First-principles data

Cu in Fm-3m, W-O pair (W on Cu's site and interstitial O), 108-site supercell, 4.11 Å apart, sharing 1 host neighbour, O beside 6 Cu; r2SCAN meta-GGA; d$_{min}$(O-Cu): 1.94 angstrom